Simulation summary

MgCr$_2$HfS$_6$ in No. 146 was studied in r²SCAN, where its electron effective mass for density of states calculations equals 1.9 m_e, its effective density of states in the conduction band at 300 K equals 6.6e+19 cm^-3, its CB1–CB2 separation within the CBM spin channel equals 0.35 eV, its absolute energy difference between the majority- and minority-spin conduction band edges equals 0.70 eV, its hole eff. mass equals 2.7 m_e and its hole DOS mass m$_{dh}$ equals 1.7 m_e.
nickel orthovanadate in No. 64 was studied in r2SCAN+U, where its electron effective mass for density of states calculations equals 5.9 m_e, its effective density of states in the conduction band at 300 K equals 3.6e+20 cm^-3, its CB1–CB2 separation within the CBM spin channel equals 0.00 eV, its absolute energy difference between the majority- and minority-spin conduction band edges equals 0.03 eV, its hole eff. mass equals 4.2 m_e and its hole DOS mass m$_{dh}$ equals 3.0 m_e.
Tl3Ni2CoF9 in P-3m1 was studied in r2SCAN+U, where its electron effective mass for density of states calculations equals 2.4 m_e, its effective density of states in the conduction band at 300 K equals 9.4e+19 cm^-3, its CB1–CB2 separation within the CBM spin channel equals 0.08 eV, its hole eff. mass equals 5.5 m_e, its hole DOS mass m$_{dh}$ equals 8.9 m_e and its effective density of states for holes at T = 300 K equals 6.6e+20 cm^-3.
SrTa$_2$S$_6$ in No. 12 was studied in r2SCAN+rVV10, where its electron effective mass for density of states calculations equals 1.8 m_e, its effective density of states in the conduction band at 300 K equals 6e+19 cm^-3, its energy offset of the second conduction band from the first equals 0.52 eV, its hole eff. mass equals 0.78 m_e, its hole DOS mass m$_{dh}$ equals 0.72 m_e and its effective density of states for holes at T = 300 K equals 1.5e+19 cm^-3.